Calculated properties

- orthorhombic MgHf2O5 (Cmcm), point defect Cl(O), 4c site (0, 0.77, 0.25): r²SCAN with HSE06 band edges (remark: further charges may be stable) zero-phonon line for hole capture in charge state 0 5.26 eV, structural relaxation energy after a defect of charge 0 captures a hole 1.44 eV, avg. phonon energy (h⁺ capture at q = 0) 49 meV, lower bound on the Huang–Rhys factor S for hole capture in charge state 0 29.3, classical hole capture barrier (q = 0) 2.55 eV, luminescence peak if a centre of charge 0 captures a hole radiatively 3.83 eV
- monoclinic Bi2MgO4 (C2/m), point defect Cl(O), Wyck. 4i, x/a = 0.38, y/b = 0, z/c = 0.55: r²SCAN with HSE06 band edges zero-phonon line for hole capture in charge state 0 2.90 eV, structural relaxation energy after a defect of charge 0 captures a hole 1.19 eV, avg. phonon energy (h⁺ capture at q = 0) 32 meV, lower bound on the Huang–Rhys factor S for hole capture in charge state 0 37.2, classical hole capture barrier (q = 0) 0.61 eV, luminescence peak if a centre of charge 0 captures a hole radiatively 1.71 eV